First-principles data

Task: estimate the r²SCAN with semicore states result for a Zn atom (bonded to 4 O at 1.93 to 2.14 Å) in amorphous InGaZnO4 of low density (5.53 g/cm³) (defect-free, quenched sample 5) (remark: such values missed their lab check; a learned potential made the glass).
Answer: ⁶⁷Zn C_Q 17.6 MHz

Task: estimate the r²SCAN result for a Zn atom (bonded to 4 O at 1.93 to 1.98 Å) in amorphous In-Zn oxide (In:Zn = 1:3) (defect-free, quenched sample 4) (remark: such values missed their lab check; a learned potential made the glass).
Answer: ⁶⁷Zn C_Q 17.1 MHz and EFG asymmetry parameter η 0.74

Task: estimate the r²SCAN result for a Zn atom (bonded to 4 O; 3.41 Å from the defect) at an O vacancy holding one H (charge +1; as H on metal; the missing O was bonded to 2 In and 2 Zn; nearest metals Zn at 1.9 Å, In at 2.1 Å, In at 2.9 Å, Zn at 3.1 Å and Ga at 3.1 Å) in amorphous In-Ga-Zn-O (In:Ga:Zn = 3:1:2) (remark: such values missed their lab check; a learned potential made the glass).
Answer: ⁶⁷Zn C_Q 16.6 MHz and EFG asymmetry parameter η 0.58

Task: estimate the LAK on r²SCAN geometries result for a Zn atom (bonded to 4 O; 3.10 Å from the defect) at an O vacancy holding one H (charge +1; as H on metal; the missing O was bonded to 3 In; nearest metals In at 2.0 Å, In at 2.2 Å, In at 2.2 Å, Ga at 3.0 Å and Zn at 3.1 Å) in amorphous In-Ga-Zn-O (In:Ga:Zn = 4:2:3) (remark: such values missed their lab check; a learned potential made the glass).
Answer: ⁶⁷Zn C_Q 21.6 MHz